{"formula": "PtPdSi2", "sg": "P21/m", "xc": "MACE-MPA-0 (machine-learned potential)", "bulk modulus K [GPa]": 164}
{"formula": "Mn3Co2Pt3Ni4", "sg": "No. 10", "xc": "PET-OMat-S (machine-learned potential)", "bulk modulus K [GPa]": 188}
{"formula": "C10Cl4N4S4", "sg": "No. 14", "xc": "rVV10", "bulk modulus K [GPa]": 14}
{"formula": "In2B2Al3As7", "sg": "No. 160", "xc": "PET-OMat-S (machine-learned potential)", "bulk modulus K [GPa]": 66}
{"formula": "ScTi3Bi2P2", "sg": "No. 187", "case": "P3m1 atomic arrangement with 28% mixed pairs", "xc": "PET-OMAD-S (machine-learned potential)", "bulk modulus K [GPa]": 98}
{"formula": "Zr6O2N", "sg": "P-31m", "xc": "SevenNet-0 (machine-learned potential)", "bulk modulus K [GPa]": 188}
{"formula": "TaNbWMo", "sg": "No. 216", "xc": "SevenNet-l3i5 (machine-learned potential)", "bulk modulus K [GPa]": 233}
{"formula": "ReO3-type titanium trifluoride", "xc": "PBEsol", "bulk modulus K [GPa]": 112}